Computed values

hydroxylated m-ZrO2(001) at a bridging OH coverage of 7.5 nm⁻², surface O atom (bonded to 2 Zr, and to Hf of the adsorbate; 0.7 Å below the adsorbate-free surface's top heavy atom; one of 2 alike) beside the adsorbed product of the step O-Hf(NMe2)3* + H2O → O-Hf(NMe2)2(OH)* + HNMe2 (earlier: Hf(NMe2)4 binds at O-H and loses NMe2 as HNMe2), surface coverage 0.93 nm⁻² by r²SCAN on r²SCAN+rVV10 geometries (remark: the product may have lower forms) => ground-state QTAIM charge of O -1.32 e, Bader charge of O with the core hole (hole charge included) -0.81 e, initial-state ΔBE(O 1s) range across like atoms (max − min) 0.34 eV
hydroxylated hexagonal La2O3(0001) surface at a coverage of 10.0 OH nm⁻², surface O atom (bonded to 3 La, and to Al of the adsorbate; 0.3 Å below the adsorbate-free surface's top heavy atom) beside the adsorbed product of the step O-AlMeCl* + H2O → O-AlCl(OH)* + CH4 (earlier: AlMe2Cl monomer binds at O-H and loses Me as CH4), surface coverage 0.83 nm⁻² by r²SCAN on r²SCAN+rVV10 geometries (remark: one of several forms of this termination; the surface is metastable, as it has a lower form; the product may have lower forms) => ground-state QTAIM charge of O -1.51 e
α-cristobalite SiO2(101) with 4.9 single silanols per nm², surface O atom (bonded to Si, and to In of the adsorbate; 0.3 Å below the adsorbate-free surface's top heavy atom) beside the adsorbed product of the step O-InMe2* → O-In(CH2)* + CH4 (earlier: InMe3 binds at O-H and loses Me as CH4), coverage 0.61 per nm² by r²SCAN on r²SCAN+rVV10 geometries (remark: the product may have lower forms) => ground-state QTAIM charge of O -1.46 e, Bader charge of O with the core hole (hole charge included) -0.85 e
amorphous InGaZnO4 with a surface OH density of 6.9 nm⁻², surface O atom (bonded to Ga and In, and to Al of the adsorbate; 1.2 Å below the adsorbate-free surface's top heavy atom) beside the adsorbed product of the step O-H* + O-AlEt2* → (O)2AlEt* + C2H6 (earlier: AlEt3 monomer binds at O-H and loses Et as C2H6), surface coverage 0.86 nm⁻² by r²SCAN on r²SCAN+rVV10 geometries (remark: one small patch, and a learned potential made the glass; the surface is metastable, as it has a lower form; the product may have lower forms) => ground-state QTAIM charge of O -1.38 e, Bader charge of O with the core hole (hole charge included) -0.83 e
pristine monoclinic HfO2(001), surface O atom (bonded to 2 Hf, and to C of the adsorbate; 0.1 Å above the adsorbate-free surface's top heavy atom; O-Hf 2.17 to 2.30 Å, O-adsorbate C 1.31 Å) beside reacted hexafluorobutadiene (split into C4F4 (on Hf and O) and 2 × F (on Hf)), surface coverage 0.95 nm⁻² by r²SCAN on r²SCAN+rVV10 geometries (remark: the surface is metastable, as it has a lower form; other products may be lower) => ground-state QTAIM charge of O -1.28 e, Bader charge of O with the core hole (hole charge included) -0.76 e
Ru-Ti compound RuTi in #221, O bound to the Ti vacancy, O surrounded by 1 Ru and 4 Ti, one Ru atom transferred from the Ru to the Ti sublattice by r2SCAN meta-GGA => Bader charge on O -1.27 e, Bader atomic volume of oxygen 9.8 Å^3
beta-Ga2O3 in #12, mercury atom occupying a gallium lattice site (Hg_Ga), charge -1, on the Ga site with 6 O at 1.94 to 2.07 Å, atom: O with 2 Ga at 1.80 Å and 1 Hg at 2.19 Å, 2.2 Å from the defect by r2SCAN meta-GGA => O Bader charge q (ground state) -1.25 e, defect-induced change in the Bader charge on oxygen 0.05 e
hydroxylated wurtzite ZnO(0001) surface with 5.6 OH per nm² in bridge sites, O atom (in C2H5OZn; bonded to C and Zn, and to Zn of the surface) of the adsorbed product of the step O-ZnEt* + H2O2 → O-Zn(OEt)* + H2O (earlier: ZnEt2 binds at O-H and loses Et as C2H6), surface coverage 0.92 nm⁻² by r²SCAN on r²SCAN+rVV10 geometries (remark: the slab has an unscreened polarization field; the product may have lower forms) => ground-state QTAIM charge of O -1.21 e, Bader charge of O with the core hole (hole charge included) -0.73 e, adsorbate Bader electron gain in the core-hole state (overstates charge transfer) 0.29
rutile GeO2, arsenic–antimony defect pair (As_Ge–Sb_Ge), net charge 0 e by r2SCAN meta-GGA => average Bader charge of 2 O atoms 1.4 Å from the defect center -1.26 e, average Bader charge of 4 O atoms 2.5 Å from the defect center -1.27 e, average Bader charge of 2 O atoms 3.2 Å from the defect center -1.26 e, average Bader charge of 2 O atoms 3.3 Å from the defect center -1.29 e, average Bader charge of 2 O atoms 3.6 Å from the defect center -1.29 e, net atomic charge from Bader analysis for one Ge atom 4.3 Å from the center of the defect 2.59 e
0.5 ML O(3-fold hollow)/W(110)-(2×1), surface O atom (bonded to 3 W, and to Al of the adsorbate; 0.2 Å above the adsorbate-free surface's top heavy atom; one of 2 alike) beside the adsorbed product of the step AlMe3 → AlMe2* + Me*, surface coverage 0.88 nm⁻² by r²SCAN on r²SCAN+rVV10 geometries (remark: the product may have lower forms) => ground-state QTAIM charge of O -1.36 e, Bader charge of O with the core hole (hole charge included) -0.88 e, initial-state ΔBE(O 1s) range across like atoms (max − min) 0.15 eV
C-type Y2O3, germanium–silicon defect pair (Ge_Y–Si_Y), charge +2, on the Y site with 6 O at 2.25 to 2.33 Å, atom: O with 1 Ge at 1.78 Å and 2 Y at 2.36 to 2.39 Å, 1.8 Å from the defect by r2SCAN meta-GGA => O Bader charge q (ground state) -1.36 e, defect-induced change in the Bader charge on oxygen 0.11 e
amorphous Al2O3 with 7.2 F per nm², O atom (bonded to C) of intact adsorbed CO2, coverage 0.90 per nm² by r²SCAN on r²SCAN+rVV10 geometries (remark: one small patch, and a learned potential made the glass; the surface is metastable, as it has a lower form; less sure, as electrons probably drifted into a level that the hole pulls down) => Bader charge of O with the core hole (hole charge included) -0.55 e, adsorbate Bader electron gain in the core-hole state (overstates charge transfer) 0.13
bare Ge(100) in the p(2×2) buckled-dimer reconstruction, O atom (in CO; bonded to C) of reacted W(CO)6 (split into C5O5W (on Ge) and CO (on Ge)), surface coverage 0.78 nm⁻² by r²SCAN on r²SCAN+rVV10 geometries (remark: other products may be lower) => ground-state QTAIM charge of O -1.08 e
hydroxylated anatase TiO2(001) surface (4.7 terminal OH/nm²), surface O atom (bonded to 2 Ti, and to Zr of the adsorbate; 1.3 Å below the adsorbate-free surface's top heavy atom; one of 2 alike) beside the adsorbed product of the step O-H* + Zr(NMe2)4 → O-Zr(NMe2)3* + HNMe2, surface coverage 0.78 nm⁻² by r²SCAN on r²SCAN+rVV10 geometries (remark: the real surface's full reconstruction is left out; the product may have lower forms) => ground-state QTAIM charge of O -1.17 e, Bader charge of O with the core hole (hole charge included) -0.76 e, initial-state ΔBE(O 1s) range across like atoms (max − min) 0.21 eV
rhombohedral LaAlO3 in #167, hydrogen–hydrogen defect pair (H_i–H_i), net charge 0 e by r2SCAN meta-GGA => average Bader charge of 2 O atoms 2.0 Å from the defect center -1.52 e, average Bader charge of 2 O atoms 2.1 Å from the defect center -1.54 e, average Bader charge of 2 La atoms 2.1 Å from the defect center 2.11 e, average Bader charge of 4 Al atoms 2.7 Å from the defect center 2.52 e, average Bader charge of 2 O atoms 3.1 Å from the defect center -1.55 e, average Bader charge of 2 O atoms 3.3 Å from the defect center -1.55 e
GaN(0001) with 0.75 ML OH and 0.25 ML H2O together capping every top Ga atom, surface O atom (bonded to H and Ga; accepting an H bond from O, donating an H bond to Cl; 0.1 Å below the adsorbate-free surface's top heavy atom) beside the adsorbed product of the step O-H* + Si2Cl6 → O-Si(SiCl3)Cl2* + HCl (SiCl3 = trichlorosilyl), surface coverage 0.95 nm⁻² by r²SCAN on r²SCAN+rVV10 geometries (remark: the slab has an unscreened polarization field; the surface is metastable, as it has a lower form; the product may have lower forms) => ground-state QTAIM charge of O -1.29 e, Bader charge of O with the core hole (hole charge included) -0.85 e